Simulation summary

Si2Te3 (P-31m), sheet, 3 layers | rVV10 | cleavage energy: 0.43 J/m²
SrPdAg (Imma) | WC | volume: 21.0 Å³ per atom
Ni7Al3 (C2/m), (010) surface, 5.4 Å film | DFT (PBEsol) | density of states within about 0.2 eV of the Fermi level: 0.886 states/eV per atom
Mg5VO6 (C2/m), (010) surface, 13.4 Å film | DFT (PBEsol) | surface energy: 1.94 J/m²
Mn$_{5}$PtC$_{2}$ (Immm, No. 71) | MACE-MPA-0 (machine-learned potential) | highest zone-centre vibration of the computed cell: 567.7 cm⁻¹
K2TlAsCl6 (R3), neutral Tl interstitial, 30-atom cell, from the pure elements | DFT (PBEsol) | defect formation energy: 1.32 eV
scandium(III) sulfide (P$\bar{3}$m1, No. 164), two-dimensional crystal, 2 ML | HSE06+D3 | mean electron mass: 0.72 electron masses
copper aluminum diselenide (R3m, No. 160), Zn$_\text{Al}$ defect, sublattice concentration 1/7 | DFT (PBEsol) | density of states within about 0.4 eV of the Fermi level: 0.156 states/eV per atom
Sr$_{3}$Cu$_{4}$As$_{4}$ (P$\bar{3}$m1, No. 164), La$_\text{Sr}$ defect (site 2 of 2), sublattice concentration 1/9 | r²SCAN+rVV10 | substitution energy: -0.86 eV
Sr2Ni3Pd3Sn (P1) | DFT (PBEsol) | volume: 18.0 Å³ per atom
Sc$_{3}$Ga, (10$\bar{1}$0)-oriented film, around 11 Å in thickness | HSE06 hybrid DFT | work function: 3.26 eV
GaAl$_{3}$N$_{2}$P$_{2}$(11$\bar{2}$0) slab (P3m1, No. 156), d$_{slab}$ = 8.7 Å | r²SCAN+rVV10 | electron affinity: 3.95 eV